With LDA, we obtain for tetragonal TiFe2Al (P4/mmm, No. 123) a net magnetic moment of 0.00 μB/atom. Experimentally, TiFe2Al (phase not stated) has a saturation moment per atom of 0.0275 μB (4.2 K).